Simulation summary

Within transition-state theory on rev-vdW-DF2//r2SCAN+rVV10, the reaction N-H* + MoCl5 → N-MoCl4* + HCl at a full inhibitor layer of HCOOH (bound by HCOOH + NH2* → CHO2* + NH3; 4.3 per nm²) on amorphous Si3N4 with 4.3 NH2 and 4.3 NH per nm² (1.16 nm² cell, gas at 10 Pa) (remark: not checked against measurements; its edge-sharing tetrahedra may be unusually reactive; one patch of a glass that a learned potential made; the slab has a lower form; with estimated vibrations) is found to have an Arrhenius activation energy for reaction from the adsorbed state (400 °C) of 1.18 eV, a log10(k/s⁻¹) from the adsorbed state at 400 °C of 4.4, a log10 of the reverse rate constant in s⁻¹ at 400 °C of 5.9 and a log10 of the reaction probability at 400 °C of -6.4. Within transition-state theory on optB88-vdW//r2SCAN+rVV10, the reaction O-H* + HfCp(NMe2)3 → O-Hf(C5H5)(NMe2)2* + HNMe2 (HfCp(NMe2)3 = (cyclopentadienyl)tris(dimethylamido)hafnium) at a full inhibitor layer of butanoic acid (bound by nPrCOOH + OH* → C4H7O2* + H2O; 3.4 per nm²) on amorphous SiO2 with 4.1 OH per nm² (1.45 nm² cell, gas at 10 Pa) (remark: not checked against measurements; from a constrained structure, not a true saddle; one patch of a glass that a learned potential made; the slab has a lower form; with estimated vibrations) is found to have an Arrhenius activation energy for reaction from the adsorbed state (250 °C) of 1.19 eV, a log10(k/s⁻¹) from the adsorbed state at 250 °C of -1.2 and a log10 of the reaction probability at 250 °C of -9.9.